Calculations on BaNi2Cu3 (P6/mmm) with r2SCAN yield a rigidity modulus of 39 GPa and an elastic modulus of 104 GPa. With r2SCAN, we obtain for Sr2Bi2O5 (P21/m) a rigidity modulus of 28 GPa and an elastic modulus of 71 GPa. With r2SCAN+rVV10, we obtain for BaMgTe2 (Pnma) a rigidity modulus of 19 GPa and an elastic modulus of 47 GPa. With r2SCAN, we obtain for Hf3PbN (Cmcm) a rigidity modulus of 59 GPa and an elastic modulus of 151 GPa. With r2SCAN, we obtain for Cd2GeSiP4 (I-4) a rigidity modulus of 41 GPa and an elastic modulus of 104 GPa. With r2SCAN, we obtain for Mg2ZnN2 (I4/mmm) a rigidity modulus of 31 GPa and an elastic modulus of 84 GPa. With r2SCAN, we obtain for lutetium molybdate (Pbcn) a rigidity modulus of 19 GPa and an elastic modulus of 48 GPa. With r2SCAN, we obtain for Lu3Os (Pnma) a rigidity modulus of 37 GPa and an elastic modulus of 96 GPa. Calculations on Zr8C4O3 (C2/m) with r2SCAN yield a rigidity modulus of 125 GPa and an elastic modulus of 311 GPa. Calculations on InMo3Se3 (P63/m) with r2SCAN+rVV10 yield a rigidity modulus of 25 GPa and an elastic modulus of 63 GPa. With r2SCAN+rVV10, we obtain for ZrSe3 (P21/m) a rigidity modulus of 23 GPa and an elastic modulus of 56 GPa. With r2SCAN+rVV10, we obtain for RbIn2As2 (C2/m) a rigidity modulus of 14 GPa and an elastic modulus of 36 GPa. Calculations on NiIr2 (Pnma) with r2SCAN yield a rigidity modulus of 152 GPa and an elastic modulus of 390 GPa. With r2SCAN+rVV10, we obtain for In2Te (P-3m1) a rigidity modulus of 18 GPa and an elastic modulus of 45 GPa. Calculations on AgMg2InTe4 (I-42m) with r2SCAN yield a rigidity modulus of 14 GPa and an elastic modulus of 36 GPa. With r2SCAN, we obtain for Ti2NbHg (P4/mmm) a rigidity modulus of 39 GPa and an elastic modulus of 105 GPa. Calculations on LaAu3In4 (P4/mmm) with r2SCAN+rVV10 yield a rigidity modulus of 25 GPa and an elastic modulus of 69 GPa. With r2SCAN, we obtain for TcRu (P-6m2) a rigidity modulus of 189 GPa and an elastic modulus of 477 GPa. Calculations on Ca14CuHgO16 (Pmmm) with r2SCAN+U yield a rigidity modulus of 74 GPa and an elastic modulus of 182 GPa. In the lab, WB (β, orthorhombic Bf CrB-type, Cmcm) shows a Young's modulus of 608 GPa. Calculations on α-WB (I41/amd) with r2SCAN yield a rigidity modulus of 221 GPa and an elastic modulus of 551 GPa. Calculations on ZrVSi (P4/nmm) with r2SCAN yield a rigidity modulus of 78 GPa and an elastic modulus of 201 GPa. Calculations on ordered V5Ge1.5Si1.5 (Fmm2) with PBEsol yield a rigidity modulus of 123 GPa and an elastic modulus of 305 GPa. With r2SCAN, we obtain for HfSi2O6 (C2/c) a rigidity modulus of 62 GPa and an elastic modulus of 155 GPa. Calculations on CsPrHgTe3 (Cmcm) with r2SCAN+rVV10 yield a rigidity modulus of 13 GPa and an elastic modulus of 32 GPa.